Calculated properties

Compound  Symmetry  Theory  Remark  CBM effective mass [m₀]
Hg3 Mg1 S4  No. 215  DFT-LDA  doubtful: the gap is so narrow that the bands may be inverted  0.03